DFT results

Within PBE0-D3(BJ)//ωB97X-D3(BJ), the gas-phase dissociative ionization e⁻ + Htriaz → (CH3)2CHNNNH⁺ + iPr + 2 e⁻ (parent molecule: 1,3-diisopropyltriazene) is found to have a thermochemical threshold at 0 K of 10.14 eV. Within PBEsol ΔSCF on r2SCAN+rVV10 geometries, a C atom (bonded to 3 H and Si) of intact adsorbed SiMeCl3 on clean NiSi(010) surface (indexed in Pnma with b as the shortest axis) (surface concentration Γ = 0.89 nm⁻²) (remark: its lab check passed, but had no case like this; the thin slab distorts; the surface is metastable, as it has a lower form; at best metastable, as a reacted form is lower) is found to have a C 1s core-level binding energy relative to E_F (calibrated against one experimental peak) of 284.41 eV. a vacancy of P beside a vacancy of P across the layer in free-standing monolayer phosphorene was studied in rev-vdW-DF2 (remark: depends on the cell's size; not checked against measurements), where its formation energy when neutral (from black P) equals 2.10 eV and its formation energy when neutral (with P from the monolayer itself) equals 2.30 eV. Within PBE0-D3(BJ)/SMD//B3LYP-D4, the aqueous cleavage of the Si-O bond of Si(OCH3)2(CH2OC(O)(CH2CH2CH3))-OCH3 by OH⁻ (microsolvated by 3 extra waters, 1 mol/L etchant, associative route) (remark: this method missed its lab check) is found to have a maximum Gibbs energy rise from the reactants or any minimum to a later transition state at 25 °C of 69.9 kJ mol⁻¹ and a common logarithm of the transition-state theory (TST) rate per bond per second in 1 molar etchant at 25 °C of 0.5. Within PBEsol, TiO2 (rutile) ((101) film strained 50% of the way to the lattice of SnO2, space group P1, the ideal rutile cell's axes) (remark: the same calculation in r2SCAN+rVV10 missed its lab check; r2SCAN+rVV10 missed a lab check of how strain shifts anatase's soft mode; undoped rutile TiO2 comes out much too soft) is found to have a soft phonon frequency for polarization along a of 87 1/cm, a soft phonon frequency for polarization along b of 81 1/cm, a soft-mode frequency along the c axis of 87 1/cm, a soft-mode fraction of the ionic dielectric tensor component ε_ion,aa of 0.52, a b-axis soft-mode contribution normalized to the b-axis ionic dielectric constant of 0.13 and a Δε_soft/ε_ion along c of 0.73. a vacancy on the Al sublattice at the Al-terminated (101) facet of D0_22-ordered Al3V (ideal bulk truncation, energetically most favorable termination) was studied in PBEsol + transition-state theory with r2SCAN vibrations (remark: the same calculation in r2SCAN missed its lab check on pure metals' adatoms; a lower form of the defect may exist; this ideal face wouldn't be stable in equilibrium), where its base-10 logarithm of the defect diffusion coefficient (cm²/s) parallel to [010] at 300 °C equals -8.6, its log10 of the mass-transfer surface diffusivity δ_s·D_s in cm^3/s along [010] at 100 °C, stoichiometric composition equals -25.0, its log10 of the mass-transfer surface diffusivity δ_s·D_s in cm^3/s along [010] at 300 °C, stoichiometric composition equals -20.0 and its log10 of the mass-transfer surface diffusivity δ_s·D_s in cm^3/s along [010] at 400 °C, stoichiometric composition equals -18.6. Within DD-PBE0, hydrogen interstitial (H_i) in amorphous In-Ga oxide with In:Ga = 1:1 (simulation cell of 180 atoms, sample ID 6) (remark: a learned potential made the glass; not checked against measurements) is found to have a (+1/-1) CTL below the CBM (minimum-energy site for each charge, hydridic H only at -1) of -0.60 eV and a (+1/-1) charge transition level below the conduction band minimum, between the most stable site of each charge state of -0.32 eV. a single Ru adatom at a B step of stepped Ru(0001) (triangular microfacet, every third step-edge site being Zn) was studied in PBEsol (remark: the same calculation in r2SCAN+rVV10 missed its lab check on metal adatoms; functionals disagree on its spin; the added element's arrangement is assumed), where its adsorption energy at the step foot, relative to the free atom (negative = bound) equals -6.812 eV. Within r2SCAN, the 24 Zn atoms in a-InGaZnO4 at a low density of 5.53 g/cm³ (pristine, quenched model 7) (remark: such values missed their lab check; a learned potential made the glass) is found to have a ⁶⁷Zn C_Q magnitude averaged over all sites of 22.3 MHz, an average absolute ⁶⁷Zn NQCC (C_Q) across the 21 sites bonded to 4 O atoms of 22.3 MHz and an average absolute ⁶⁷Zn NQCC (C_Q) across the 3 sites bonded to 5 O atoms of 22.1 MHz. C on Al's site next to F on O's site in alpha-Al2O3 (space group R-3c) (charge +2, atom: F with 3 Al at 1.85 to 2.13 Å, part of the defect) was studied in r2SCAN, where its F Bader charge q (ground state) equals -0.92 e. the tantalum–platinum neutral-atom pair in isolation (state: lowest found, energy reference: free atoms) was studied in scalar-relativistic LDA (remark: not checked against measurements; lacks spin-orbit coupling, which matters here), where its interatomic potential at 1.8 Å equals -2.418 eV and its interatomic potential at 2 Å equals -6.001 eV. Within DD-RSH-CAM, Mn_i in monoclinic HfO2 (remark: a lower state may be missing; this method missed its lab check on levels) is found to have a ZPL of the conduction-band-to-defect transition (initial charge state +3) of 3.51 eV, an E_rel (e⁻ capture at q = +3) of 1.20 eV, a mean phonon energy of the q → q − 1 electron-capture transition with q = +3 of 65 meV, a lower-bound estimate of the Huang–Rhys parameter S for electron trapping in charge state +3 of 18.5, a classical nonradiative multiphonon (NMP) barrier for electron capture in charge state +3 of 1.11 eV and an E_em (radiative e⁻ capture, initial charge +3) of 2.31 eV. Within r2SCAN, a Zn atom (bonded to 4 O; 2.57 Å from the defect) at interstitial H (charge +1; as a hydroxyl; nearest metals Zn at 2.4 Å, Zn at 2.4 Å, Zn at 2.6 Å, Zn at 2.7 Å and Zn at 2.7 Å) in a-In-Zn-O (cation ratio In:Zn = 1:5) (remark: not checked against measurements; a learned potential made the glass; without the cell's charged background, about 0.2 eV higher per unit of positive charge; with the core hole its sign may differ) is found to have a Zn 1s XPS binding energy shift (initial-state approximation) referenced to the mean of all Zn sites in the defect-free film of 0.07 eV and a change in the atom's initial-state Zn 1s binding energy on introducing the defect of 0.35 eV. Within HISS + one-dimensional multiphonon theory with HSE06 coupling, Al on Si's site in alpha-quartz SiO2 (space group P3221) (net spin 2 μB at charge +1 and 1 μB at charge 0) (remark: from an extrapolated curve; such values missed their lab check badly, and real capture can be far faster) is found to have a hole-capture cross section of the 0 charge state at 300 K, direct multiphonon process of 1.3e-15 cm². an anatase cell of 12 TiO2 units in which aluminum replaces 4 of the titanium atoms and 2 oxygen atoms are missing (single quasi-random supercell, zero stress) was studied in r2SCAN+rVV10 (remark: this method missed its lab check; these methods wrongly put other TiO2 phases below rutile), where its ΔE vs. rutile equals -88.6 meV per formula unit. Within B2GP-PLYP-D3(BJ)//ωB97X-D3(BJ), gaseous Mo(OH) (name: hydroxomolybdenum) (remark: not checked against measurements) is found to have an ionisation energy (vertical) of 7.53 eV, an AIE of 7.46 eV, an EA (vertical) of 0.60 eV, an adiabatic electron affinity EA_ad of 0.64 eV and a vertical electron detachment energy of the anion of 0.65 eV. Within transition-state theory on rev-vdW-DF2//r2SCAN+rVV10, HfCl4 adsorbed on a full inhibitor layer of acetic acid (bound by AcOH + OH* → C2H3O2* + H2O; 5.6 per nm²), less one molecule per cell, on Cu2O(100) with 5.6 bridging OH/nm² (model of native copper oxide) (1.43 nm² surface unit cell, gas-phase pressure of 10 Pa) (remark: not checked against measurements; with estimated vibrations) is found to have a log10 of the equilibrium site occupancy (fraction of sites) by the intact molecule at 250 °C, neglecting reactions of -0.3. Within binary-encounter-Bethe (BEB) theory on Hartree-Fock orbitals with an ωB97M-V threshold, gaseous MoMeCl3 (name: trichloro(methyl)molybdenum) (remark: not checked against measurements; Hartree-Fock's electronic state may differ from DFT's) is found to have a peak value of the total electron ionisation cross-section Q_ion of 16.2 Å² and an electron kinetic energy at the ionisation cross-section peak (E_peak) of 73 eV. Within ωB97M-V/SMD//B3LYP-D4, the breaking of the silicon-silicon bond in Si(OH)3-SiH3 (a molecular model of silicon) by the OH⁻ ion in water (microsolvated by 2 extra waters, 1 mol/L etchant, associative route) (remark: this method missed its lab check; the change with temperature is unreliable) is found to have a maximum Gibbs energy rise from the reactants or any minimum to a later transition state at 80 °C of 47.1 kJ mol⁻¹ and a common logarithm of the transition-state theory (TST) rate per bond per second in 1 molar etchant at 80 °C of 5.9. the third transition state in the aqueous cleavage of the Si-O bond of SiF3-OSO2OH (a cluster model of SiO2 in sulfuric acid) by HF2⁻ (3 further explicit waters, etchant at 1 mol/L, associative path; at this point: Si-O breaks and 2 H transfers) was studied in ωB97M-V/SMD//B3LYP-D4, where its Wiberg bond index (WBI) for the Si-O bond to the departing group equals 0.05, its IAO partial charge of the central Si equals 2.07 e and its net atomic charge of the leaving O from IAO population analysis equals -1.02 e. Glide on (111) with slip vector 1/2[1-10] in ZnTe (space group F-43m) (shuffle set, ε_xx = ε_yy = +2% with x and y in the slip plane) was studied in r2SCAN, where its magnitude of the slip displacement vector equals 4.410 Å. Within ωB97M-V//ωB97X-D3(BJ), gaseous IrOF4 (name: tetrafluorooxoiridium) is found to have a multiplicity of the electronic ground state of 2. Within r2SCAN+rVV10, H adsorbed on clean InP(110), coverage 1.4 nm⁻² (1.47 nm² supercell) (remark: from a provisional projection) is found to have an avg. ICOHP (P–In back bonds, intact), before modification, surface P binding 1 added H of -4.80 eV and an average P-In back-bond ICOHP after surface modification (unbroken bonds, surface P with 1 added H) of -3.84 eV. Within optB88-vdW//r2SCAN+rVV10, the reaction AlMe3 → C3H8Al* + H* (by C-H scission, with the H going to the surface's N; AlMe3 = trimethylaluminium) on pristine (100) surface of TiN (surface cell area 1.16 nm²) (remark: r2SCAN+rVV10 missed its lab check on barriers) is found to have a reaction barrier from the adsorbed state of 1.51 eV and a saddle-point energy relative to the isolated reactants of -0.39 eV.